| compound | symmetry | system | theory | remark | result |
|---|---|---|---|---|---|
| tetragonal Mo3Nb5 | P4/mmm | at 20 GPa | LDA | doubtful: the k-mesh, or the interpolation on it, may be too coarse | average DOS within approximately ±0.2 eV of the Fermi level 0.657 states/eV per atom |
| tetragonal Fe2Ga4Sc | I4/mmm | - | LDA | - | average DOS within approximately ±0.2 eV of the Fermi level 0.632 states/eV per atom; spin polarisation of the electronic states near the Fermi level -11.29 %; maximum local spin moment 1.710 μ_B |
| Ge | Ia-3 | - | PBEsol | - | average DOS within approximately ±0.2 eV of the Fermi level 0.242 states/eV per atom |
| tetragonal GeHf2 | I4/mcm | +1.5% uniaxial strain along [001], other dimensions held | PBEsol | doubtful | average DOS within approximately ±0.2 eV of the Fermi level 0.411 states/eV per atom |
| tetragonal Au4CaIn2 | I4/mmm | -3% biaxial strain in the (100) plane | r2SCAN | - | average DOS within approximately ±0.2 eV of the Fermi level 0.282 states/eV per atom; strain-induced change in total energy 16.15 meV atom⁻¹; mean biaxial stress (tension positive) -4.487 GPa |
| orthorhombic AsAu6Cd | Pmm2 | - | PBEsol+D3(BJ) | - | average DOS within approximately ±0.2 eV of the Fermi level 0.277 states/eV per atom |
| Rh2CoPtAl4 | R-3m | +2% biaxial strain in the (0001) plane, other dimensions held | HSE06 | - | average DOS within approximately ±0.2 eV of the Fermi level 0.156 states/eV per atom; spin polarisation of the electronic states near the Fermi level 27.16 %; maximum local spin moment 1.715 μ_B |
| hexagonal CN2Ni | P63/mmc | - | mBEEF | not the ground state; doubtful | average DOS within approximately ±0.2 eV of the Fermi level 0.363 states/eV per atom |
| AgAu5In2 | Pmm2 | on the lattice of CoAu5In2 | PBEsol | - | average DOS within approximately ±0.2 eV of the Fermi level 0.301 states/eV per atom |
| WCo3Ni4 | I4/mmm | - | OFR2 | - | average DOS within approximately ±0.2 eV of the Fermi level 1.012 states/eV per atom; spin polarisation of the electronic states near the Fermi level -35.10 %; maximum local spin moment 1.775 μ_B |
| V3CrN4 | R-3m | - | PBEsol | doubtful | average DOS within approximately ±0.2 eV of the Fermi level 0.759 states/eV per atom; maximum local spin moment 2.058 μ_B |
| orthorhombic Ni2YZn | Pmma | - | LDA | - | average DOS within approximately ±0.2 eV of the Fermi level 0.705 states/eV per atom |
| tetragonal AlCu3Ni | I4mm | at 2.5 GPa | r2SCAN | - | average DOS within approximately ±0.2 eV of the Fermi level 0.413 states/eV per atom |
| tetragonal SiU3 | - | +2.4% biaxial strain in the (100) plane | PBEsol | - | average DOS within approximately ±0.2 eV of the Fermi level 2.270 states/eV per atom; strain-induced change in total energy 20.98 meV atom⁻¹; mean biaxial stress (tension positive) 7.141 GPa |
| Ru3Al2B2 | Cmmm | - | r2SCAN | - | average DOS within approximately ±0.2 eV of the Fermi level 0.357 states/eV per atom; arithmetic mean of the Voigt and Reuss shear moduli 116.7 GPa; modulus of elasticity (Hill average) 303.2 GPa; polycrystalline Poisson's ratio ν (Hill average) 0.299; longitudinal wave velocity of the polycrystalline aggregate 7.100 km s⁻¹; speed of sound (shear waves, polycrystal) 3.800 km s⁻¹ |
| TiPd2 | I4/mmm | -1.5% uniaxial strain along [100] | r2SCAN | - | average DOS within approximately ±0.2 eV of the Fermi level 0.599 states/eV per atom; Fermi-surface average of v_F 3.547 10⁵ m/s; strain-induced change in total energy -1.917 meV atom⁻¹; uniaxial stress (tension positive) 1.492 GPa |
| orthorhombic CoMoTaTi | Imm2 | - | LDA | - | average DOS within approximately ±0.2 eV of the Fermi level 1.340 states/eV per atom; Fermi-surface average of v_F 2.301 10⁵ m/s; maximum local spin moment 0.000 μ_B |
| orthorhombic CaCu3PdZn2 | Fmm2 | - | r2SCAN | doubtful | average DOS within approximately ±0.2 eV of the Fermi level 0.336 states/eV per atom |
| K2MgCoH6 | P-3m1 | at 7.5 GPa | GAM | - | average DOS within approximately ±0.2 eV of the Fermi level 0.307 states/eV per atom |
| orthorhombic Al3Au5 | Cmmm | on the lattice of Pt5Al3 | HSE12s+SOC | - | average DOS within approximately ±0.2 eV of the Fermi level 0.203 states/eV per atom |
| cubic PdTe | Fm-3m | - | WC | - | average DOS within approximately ±0.2 eV of the Fermi level 0.610 states/eV per atom; Fermi-surface average of v_F 9.503 10⁵ m/s |
| orthorhombic Co2Ta3V | Fmm2 | - | vdW-DF3-opt1 | - | average DOS within approximately ±0.2 eV of the Fermi level 0.930 states/eV per atom |
| WCo7 | Fm-3m | +2% biaxial strain in the (001) plane, other dimensions held | r2SCAN | - | average DOS within approximately ±0.2 eV of the Fermi level 1.075 states/eV per atom; spin polarisation of the electronic states near the Fermi level -13.22 %; maximum local spin moment 2.086 μ_B |
| monoclinic AuInSn | C2/m | - | LDA | - | average DOS within approximately ±0.2 eV of the Fermi level 0.439 states/eV per atom |